{"compound": "cleavage of the Si–Si bond in the Si cluster model Si(OH)3-SiF3 by aqueous HF2⁻", "system": "explicit solvation by 3 further H2O, 1 mol dm⁻³ etchant, by an associative mechanism", "method": "r2SCAN-D4/SMD//B3LYP-D4", "remark": "this method missed its lab check", "product-complex free energy at 25 °C, referenced to the free reactants [kJ/mol]": -119.6}
{"compound": "c-indium oxide", "system": "Ag_In defect, charge -1, spin 1/2, on the In site with 6 O at a mean 2.19 Å, about C2 symmetry, nucleus: O with 3 In at 2.13 to 2.18 Å and 1 Ag at 2.29 Å, 2.29 Å from the atom with the most spin, mean of 2 alike", "method": "PBEsol on HSE06 geometries", "isotropic ¹⁷O HFCC [MHz]": -29.1, "¹⁷O dipolar hyperfine coupling T (A∥ = a_iso + 2T) [MHz]": -17.5, "¹⁷O nuclear quadrupole coupling e²Qq/h [MHz]": 0.79, "spin density integrated over the atom's Voronoi cell [electrons]": 0.113}
{"compound": "amorphous gallium-zinc oxide (2:1 Ga:Zn)", "system": "Ga atom (bonded to 5 O; 2.45 Å from the defect) at interstitial H (charge +1; as a hydroxyl; nearest metals Zn at 2.4 Å, Ga at 2.4 Å, Ga at 2.6 Å, Zn at 2.6 Å and Ga at 2.8 Å)", "method": "r2SCAN", "remark": "not checked against measurements; a learned potential made the glass; includes a lasting rearrangement of the glass; without the cell's charged background, about 0.2 eV higher per unit of positive charge; with the core hole its sign may differ", "initial-state chemical shift of the Ga 1s binding energy from its mean in the defect-free film [eV]": -0.12, "initial-state chemical shift of the Ga 1s XPS binding energy from the same atom's defect-free value [eV]": 0.24}
{"compound": "hydroxylated wurtzite ZnO(10-10) with 3.0 terminal OH, 3.0 bridging OH and 3.0 H2O per nm²", "system": "Cl atom (in Cl5Si2; bonded to Si; one of 5 alike) of the adsorbed product of the step O-H* + Si2Cl6 → O-Si(SiCl3)Cl2* + HCl (SiCl3 = trichlorosilyl), at a coverage of 0.75/nm²", "method": "r2SCAN on r2SCAN+rVV10 geometries", "remark": "the product may have lower forms", "initial-state Bader charge of Cl (no core hole) [e]": -0.74, "final-state partial charge on Cl from Bader analysis, including the charge of the core hole [e]": 0.01, "core-hole-induced increase in the adsorbate's Bader electron count (overestimates CT)": 0.08, "peak-to-peak variation of the initial-state chlorine 2p3/2 shift among like atoms [eV]": 0.40}
{"compound": "F-covered AlN(0001) (3 F per 4 topmost Al)", "system": "Cl atom (bonded to Al of the surface) of reacted SiH2Cl2 (split into ClH2Si (on Al and F) and Cl (on Al)), at a coverage of 1.00/nm²", "method": "r2SCAN on r2SCAN+rVV10 geometries", "remark": "the slab has an unscreened polarization field; other products may be lower", "initial-state Bader charge of Cl (no core hole) [e]": -0.78, "final-state partial charge on Cl from Bader analysis, including the charge of the core hole [e]": 0.02, "core-hole-induced increase in the adsorbate's Bader electron count (overestimates CT)": 0.17}
{"compound": "Ir atom dissolved interstitially in amorphous MgSiO3", "system": "Fermi level in the centre of the gap", "method": "HSE06 on r2SCAN geometries", "remark": "not checked against measurements; a learned potential made the glass", "most stable charge state [e]": 1}
{"compound": "amorphous In-Ga-Zn-O (In:Ga:Zn = 3:1:2)", "system": "Ga atom (with a share of the trapped electrons; neighbours O at 1.88, 1.88, 2.08 and 2.14 Å; nearest metal In at 2.71 Å; 1.79 Å from the defect) at an O vacancy with one H 2.3 Å away (charge -1; as H on metal; the missing O was bonded to 3 In and 1 Ga; the metals nearest to the vacant site are Ga at 1.8 Å, In at 2.1 Å, In at 2.3 Å, In at 2.7 Å and Zn at 3.0 Å)", "method": "LAK ΔSCF on r2SCAN geometries", "remark": "not checked against measurements; a learned potential made the glass; the structure isn't a minimum in HSE06; it may ionize in a larger cell; metals trap two of the electrons, and in HSE06 such forms are almost never as stable as charge +1; without the cell's charged background, about 0.2 eV higher per unit of positive charge", "Ga 2p XPS binding energy shift vs. the mean over Ga atoms in the defect-free film [eV]": -0.87}
{"compound": "amorphous In-Ga-Zn oxide (In:Ga:Zn = 2:1:2)", "system": "O atom (bonded to 2 In and 1 Zn; 2.94 Å from the defect) at an O vacancy (charge +2; the missing O was bonded to 2 In and 1 Zn; nearest metals In at 2.2 Å, In at 2.3 Å, Zn at 2.5 Å, Zn at 2.9 Å and Ga at 3.5 Å)", "method": "r2SCAN", "remark": "such values missed their lab check; a learned potential made the glass", "nuclear quadrupole coupling constant C_Q of ¹⁷O [MHz]": 5.61, "EFG asymmetry parameter η": 0.49}
{"compound": "Ru(0001)-(1×1)-H with H in all fcc hollows", "system": "Hf atom (in C8H21HfO4; bonded to 4 O, and to 3 Ru of the surface) of reacted Hf(OEt)4 (turned into C8H21HfO4 (with H from the slab, on Ru)), at a coverage of 0.63/nm²", "method": "r2SCAN+rVV10", "remark": "other products may be lower", "minimum Hf–O bond length [Å]": 1.91, "maximum Hf–O bond length [Å]": 2.33, "minimum adsorbate–substrate bond length d(Hf–Ru) [Å]": 2.96, "max. Hf-Ru bond length (adsorbate-substrate) [Å]": 3.46, "height z (z = 0 at the top heavy atom of the adsorbate-free surface) [Å]": 2.7}
{"compound": "free-standing (100) slab of nonpolar orthorhombic (Pbcn) ZrO2 with 6 cation layers", "system": "Miller indices referred to a 5.0 × 5.6 × 5.2 Å cell, under +1.5% biaxial strain, clean surfaces", "method": "r2SCAN+rVV10", "remark": "not checked against measurements; the Pbcn crystal isn't quite a minimum; it may have no barrier to the lower form; only metastable", "energy relative to the most stable structure found for this film [meV per cation]": 84}
{"compound": "initially clean Al(111) with 7.3 O atoms added per nm²", "system": "recoil ejection of Al from the surface, kick along the outward normal to Al, 8 Al-Al and 2 Al-O bonds to the surface, 0.70 Å below the highest atom, 0.83 nm² cell at 0 K", "method": "r2SCAN molecular dynamics", "remark": "this method missed its lab check on differences between elements' cohesive energies", "threshold recoil energy [eV]": 6.89, "ratio of threshold recoil energy to frozen-atom removal energy": 1.09}
{"compound": "RuTi", "space_group": "Pm-3m", "system": "Os_Ru defect", "method": "optB86b-vdW on r2SCAN geometries", "remark": "not checked against measurements", "heat of solution of osmium (references: bulk Os and bulk Ru) [eV]": 0.07}
{"compound": "exchange reaction InHCl2(g) + BH3(g) → InH2Cl(g) + BH2Cl(g)", "method": "PW6B95-D3(BJ)//ωB97X-D3(BJ)", "remark": "not checked against measurements", "enthalpy change of the reaction at 298 K [kJ/mol]": 6.7}
{"compound": "amorphous In-Zn oxide (In:Zn = 1:3)", "system": "O atom (neighbours Zn at 1.92 Å (which has 4 O), Zn at 1.94 Å (5 O), In at 2.12 Å (5 O), In at 2.23 Å (6 O)), defect-free, quenched sample 7", "method": "HSE06 ΔSCF on r2SCAN geometries", "remark": "not checked against measurements; a learned potential made the glass", "O 1s XPS binding energy shift vs. the mean over O atoms in the defect-free film [eV]": 0.18}
{"compound": "zinc-blende GaAs", "space_group": "F-43m", "system": "Si on As's site next to Sn on Ga's site, charge 0, atom: As with 3 Ga at 2.45 to 2.47 Å and 1 Sn at 2.61 Å, 2.6 Å from the defect", "method": "r2SCAN", "ground-state partial charge on arsenic from Bader analysis [e]": -0.68, "defect-induced change in the Bader charge on arsenic [e]": -0.01}
{"compound": "W atom dissolved interstitially in amorphous HfAl2O5", "system": "Fermi level in the centre of the gap", "method": "r2SCAN", "remark": "not checked against measurements; a learned potential made the glass; a higher charge may be more stable", "most stable charge state [e]": 4}
{"compound": "Si at a Σ = 13 (431)[-111] symmetric tilt GB in face-centred cubic Cu", "system": "one solute per 0.98 nm² of boundary area", "method": "RPBE", "remark": "the same calculation in r2SCAN missed its lab check", "segregation energy at the most stable site, relative to a substitutional site in bulk Cu (negative = favorable segregation) [eV]": -0.36}
{"compound": "magnesium oxide", "system": "B_Mg–Sc_Mg center, charge +1, spin 1/2, about Cs symmetry, nucleus: O with 6 Mg at 2.09 to 2.12 Å, 2.99 Å from the atom with the most spin", "method": "HSE06", "¹⁷O A-tensor eigenvalue of smallest magnitude [MHz]": -6.75, "principal component of A(¹⁷O) with the second-largest magnitude [MHz]": -6.76, "¹⁷O HFC principal value Aii (greatest in magnitude) [MHz]": -7.83, "core-polarization contribution to the ¹⁷O isotropic hyperfine coupling constant [MHz]": -0.14}
{"compound": "polar orthorhombic hafnium oxide", "space_group": "Pca21", "system": "Sr_Hf–H_i center, charge -3, C1 symmetry, local vibrational mode: the 3rd highest of 3", "method": "r2SCAN", "mode kinetic energy fraction on the defect H": 0.93, "modal KE fraction (O neighbour, 2.28 Å from defect H)": 0.02, "modal KE fraction (O neighbour, 2.20 Å from defect H)": 0.02}
{"compound": "α-cristobalite SiO2(101) with 4.9 single silanols per nm²", "system": "band of the O-H stretch of OH bonded to Zr (the 3rd highest in wavenumber of 3 such; one mode per cell) at the reacting site before the step Zr-O-H* + HfCl4 → Zr-O-HfCl3* + HCl (earlier: ZrCl4 binds at O-H and loses Cl as HCl, then H2O replaces the grafted group's Cl with OH, releasing HCl (three times)), 1.6 nm² cell", "method": "r2SCAN+rVV10", "average length of the stretching bonds [Å]": 0.963, "interatomic force constant along the bond axis, from the Cartesian Hessian [eV/Å²]": 49.4}
{"compound": "CH2CHCH2-precovered Rh(111) (3.0 CH2CHCH2 per nm²) with adsorbed CH3CH2OH", "system": "slab cell with a surface area of 1.01 nm²", "method": "r2SCAN+rVV10//rev-vdW-DF2", "remark": "the same calculation in rev-vdW-DF2 missed its lab check on clean surfaces; the slab's lower magnetic state isn't used", "E_ads (negative if bound) [eV]": -0.72}
{"compound": "dissociation of adsorbed CH3CH2OH into adsorbed CH2CH2OH and H on the Ir(111) surface precovered with 1.9 MeCp ligands per nm²", "system": "slab cell with a surface area of 1.61 nm²", "method": "optB88-vdW//rev-vdW-DF2", "remark": "not checked against measurements", "reaction energy with each species adsorbed separately [eV]": -0.05}
{"compound": "amorphous GeO2 network", "system": "reaction Ge-O + NH3 → Ge-NH2 + H-O of one molecule with one Ge-O bond, single typical site: bond length 1.77 Å, Ge under attack with 4 O neighbors, departing O with 2 Ge neighbors and a bond angle of 113°", "method": "r2SCAN+rVV10", "remark": "barely checked against measurements; a learned potential made the glass; other bonds change too; probably about 0.2 eV too low, to judge by coupled cluster on molecules; the attacked bond doesn't fully break", "ETS (vs. free gas + empty glass) [eV]": 0.88}
{"compound": "anatase TiO2", "space_group": "I41/amd", "system": "Ru migration by the interstitial mechanism, path: the lowest for long-range travel, charge +4", "method": "PBEsol", "remark": "a rival form or path lies close; the supercell may bias an open shell's anisotropy; not checked against measurements", "biaxial strain sensitivity of the activation energy for migration, (001) plane, tension positive [meV/%]": 160, "minimum strain derivative of the migration barrier over orientations, uniaxial stress along [100] (tensile strain positive) [meV/%]": 30, "highest change in migration barrier per unit tensile strain over all orientations, uniaxial stress along [100] [meV/%]": 103}